Computed values

r²SCAN run on cobalt segregated at the Mo(110)∥Ti(0001) coincidence interface, solute coverage 1 atom per 1.05 nm², 15:14 coincidence cell, 0.4° rotation, Ti strained 1.4% and -0.6% (remark: this method missed its lab check; an idealized interface, with no sites tried inside the Ti; the partner has distorted; the host has moments that may be an artifact) finished: Rice-Wang change in the work of separation per solute atom (negative if embrittling) (solute on the Mo fracture surface) = 1.29 eV, change in the work of separation per area (solute on the Mo fracture surface) = 0.20 J/m²
r²SCAN run on Ta substituting for Al at the Σ3 (111)[1-10] symmetric tilt grain boundary in CsCl-type IrAl, one solute atom per 0.62 nm² (remark: not checked against measurements; the fracture surfaces are metastable) finished: Rice-Wang change in the work of separation per solute atom (negative if embrittling) (solute left where the cleavage finds it) = 1.41 eV, change in the work of separation per area (solute left where the cleavage finds it) = 0.36 J/m², free-surface segregation energy from a substitutional site in bulk IrAl (negative if bound) (solute left where the cleavage finds it) = -0.93 eV